Computed values

We ran HSE06 on a substitutional P impurity at the N site (P_N) (site 1 of 4) in InAl3N4 [P21] (1-in-16 replacement) (remark: doubtful) and found that its substitution energy is 2.6 eV.
We ran PBEsol on SrZrO3 [Pmc21] and found that its median of the optical transition energies is 8.018 eV.
We ran HSE06 on a neutral Ge interstitial in CoNiGe4 [Fmmm] (24-atom cell, from the pure elements) (remark: doubtful: it includes the strain energy of another functional's geometry) and found that its ΔE_f is 3.2 eV.
When the (010) facet of Ba3LaO4 [Pmn21] (d_slab = 7.6 Å) is calculated with HSE06, the theoretical band gap E_g is 0.0 eV.
We ran WC on the (0001) facet of MnFe4 [R-3m] (d_slab = 8.0 Å) and found that its average DOS within approximately ±0.2 eV of the Fermi level is 1.215 states/eV per atom, its spin polarisation near the Fermi level is 22.82 % and its max. atomic spin moment m_s is 2.844 μ_B.
We ran PBEsol on a neutral Hf vacancy (V_Hf) in Hf2Ru6C [Fm-3m] (vs. pure elements, 36 atoms/cell) and found that its ΔE_f is 6.0 eV.
We ran LAK on the (11-20) facet of Ge3SeTe2 [P3m1] (d_slab = 6.1 Å) and found that its conduction band minimum below the vacuum level is 4.2 eV.
We ran r2SCAN+SOC on Y8AsP3Te4 [R-3m] and found that its average DOS within approximately ±0.4 eV of the Fermi level is 0.347 states/eV per atom.
We ran r2SCAN on S substituting for N in Nb2CN [Cmc21] (1 in 8) and found that its a-axis length is 5.785 angstrom, its cell parameter along the b axis is 6.052 angstrom, its lattice parameter c is 5.247 angstrom, its mean dopant–neighbour distance over the 6 closest atoms is 2.387 angstrom and its volume change per atom is 2.692 %.
When Sc2Pt2Ga3Al [Cm] is calculated with r2SCAN, the a-axis length is 9.761 angstrom, the cell parameter along the b axis is 4.203 angstrom and the lattice parameter c is 6.609 angstrom.
We ran HSE06 on a substitutional Ga impurity at the Si site (Ga_Si) (site 3 of 5) in Ge2Si5C [P3m1] (20% Ga doping) and found that its average DOS within approximately ±0.4 eV of the Fermi level is 0.117 states/eV per atom.
When the (001) surface of AgCu [Cmmm] (12.4 Å film) is calculated with HSE06, the theoretical band gap E_g is 0.0 eV.